Simulation summary

According to r2SCAN+rVV10 on rescaled PBEsol geometries, a kink site along the close-packed B step edge, with a triangular microfacet, on the (111) face of Cu in Fm-3m (from the unreconstructed (9 11 5) vicinal surface, kink spacing 6.3 Å, terrace width 7.3 Å) (remark: this method missed its lab check; not converged with the slab's thickness or the k-mesh) has a kink energy of 154 meV, an average distance between independent, thermally generated kinks as estimated at 25 °C of 50 nm, an average distance between independent, thermally generated kinks as estimated at 200 °C of 5.7 nm and an average distance between independent, thermally generated kinks as estimated at 400 °C of 2.0 nm.